{"compound": "Cu2HgSiSe3S", "space_group": "Cm", "method": "r²SCAN", "static dielectric constant": 15.5}